- ScAlCO (P6_3mc, No. 186): r2SCAN (remark: signs depend on the cell's orientation) piezoelectric charge constant (d15) -2.0 pC/N, piezoelectric charge constant (d31) -2.2 pC/N, piezoelectric charge constant (d33) 5.2 pC/N
- tetragonal Ca3Mn2Ge3O12 garnet, temperature: 300 K: r2SCAN+U upper cut-off frequency enclosing 50% of the integrated spectral thermal conductivity κ(ω) 51 cm⁻¹, upper cut-off frequency enclosing 90% of the integrated spectral thermal conductivity κ(ω) 179 cm⁻¹
- Mg3V2O8 (magnesium orthovanadate) (R-3m, No. 166), n-type carriers: HSE06+SOC (remark: The electrons are so heavy that they may hop rather than move in bands, which the calculation assumes) maximum PF/τ at 300 K 20 ×10¹⁰ W/(m K² s), maximum PF/τ at 600 K 21 ×10¹⁰ W/(m K² s), maximum PF/τ at 900 K 20 ×10¹⁰ W/(m K² s)
- perovskite MgNi3C: r2SCAN root-mean-square displacement of Mg along one axis at 0 K 0.056 Å, root-mean-square displacement of Ni along one axis at 0 K 0.049 Å, root-mean-square displacement of C along one axis at 0 K 0.053 Å
- MgAl4O7 (C2/c, No. 15), free holes: HSE06+SOC thermopower at 300 K for a doping level of 1e+18 cm⁻³ 639 μV/K, thermopower at 300 K for a doping level of 1e+19 cm⁻³ 442 μV/K, thermopower at 300 K for a doping level of 1e+20 cm⁻³ 253 μV/K, thermopower at 300 K for a doping level of 1e+21 cm⁻³ 113 μV/K
- BaGa4O7 (P6_3/m, No. 176): HSE06 high-frequency dielectric constant 3.38, refr. index 1.84, Δn 0.005, sub-gap reflectivity R 0.087, optical polarizability 16.2 Å³ per formula unit
- ordered BaTe0.5Se2.5 (Cm, No. 8), free holes: r2SCAN+SOC (remark: The undoped crystal's own electrons and holes change the coefficient by 10 μV/K or more up to 10¹⁸ per cm³ at 600 K and up to 10¹⁹ at 900 K, and the second set's often at heavier doping and lower temperature too. Those values, of which some even have their sign reversed, hang on the gap, and on giving electrons and holes the same relaxation time. r2SCAN usually makes a gap too narrow. HSE06 gives these bands a gap of 0.99 eV) maximum PF/τ at 300 K 20 ×10¹⁰ W/(m K² s), maximum PF/τ at 600 K 43 ×10¹⁰ W/(m K² s), maximum PF/τ at 900 K 61 ×10¹⁰ W/(m K² s)
- Ba2Cu2Te2S (C2/m, No. 12): r2SCAN+rVV10 root-mean-square displacement of Ba along one axis at 298 K 0.112 Å, root-mean-square displacement of Cu along one axis at 298 K 0.160 Å, root-mean-square displacement of Te along one axis at 298 K 0.111 Å, root-mean-square displacement of S along one axis at 298 K 0.109 Å
- AgInTeSe (Cc, No. 9), temperature: 300 K: r2SCAN+rVV10 upper cut-off frequency enclosing 50% of the integrated spectral thermal conductivity κ(ω) for 100 nm grains 31 cm⁻¹, upper cut-off frequency enclosing 90% of the integrated spectral thermal conductivity κ(ω) for 100 nm grains 82 cm⁻¹
- Ba5Cd2Sb4O2 (C2/m): HSE06+SOC Seebeck coefficient at zero doping and T = 300 K -62 μV/K, Seebeck coefficient at zero doping and T = 600 K -114 μV/K, Seebeck coefficient at zero doping and T = 900 K -123 μV/K
- zinc-blende Ge0.5Si0.5, Ge 3d photoelectron line, reference: germanium, in space group 227: r2SCAN core-level-to-VBM binding energy difference 29.06 eV, core-level binding energy shift -0.30 eV, initial-state core-level shift -0.44 eV, final-state contribution to the core-level shift 0.14 eV
- Cs2Li14Pb3O14 (Immm): r2SCAN RMS atomic displacement (Cs, a axis, 298 K) 0.101 Å, u_rms(Cs) along b at 298 K 0.131 Å, rms thermal displacement of Cs atoms parallel to c at 298 K 0.106 Å, RMS atomic displacement (Li, a axis, 298 K) 0.101 Å, u_rms(Li) along b at 298 K 0.116 Å, rms thermal displacement of Li atoms parallel to c at 298 K 0.111 Å
- LaPaN2Te (I4mm, No. 107): r2SCAN vibrational contribution to the free energy at 50 K 46 meV per atom, vibrational contribution to the free energy at 100 K 42 meV per atom, vibrational contribution to the free energy at 200 K 25 meV per atom, vibrational contribution to the free energy at 298 K -2 meV per atom, vibrational contribution to the free energy at 600 K -122 meV per atom, vibrational contribution to the free energy at 1000 K -339 meV per atom
- LaInGeS4 (P21): r2SCAN+rVV10 spontaneous polarization Ps 3.8 μC/cm2, upper limit of the energy barrier to polarisation reversal 5.2 meV per atom, upper limit on the depth of the polar energy well 5.2 meV per atom, upper bound on the ideal switching field 13.5 MV/cm, energy of the nonpolar reference structure relative to the polar phase 5.2 meV per atom
- CoMn5O12 (C2/m), at 600 K: r2SCAN+U+rVV10 cubic anharmonicity of the forces at classical thermal amplitudes as a percentage of the harmonic term 18, percent 4-phonon contribution to τ⁻¹ of heat-carrying phonons 7
- Sr2Cu2ZrSe5 (C2/m, No. 12): r2SCAN ⟨ωph⟩ 127 cm⁻¹, Debye temp. (from avg. phonon frequency) 243 K, max. phononic bandgap width 0 cm⁻¹, zero-point vibrational energy 23.6 meV per atom, constant-volume specific heat capacity at 298 K 0.305 J/g·K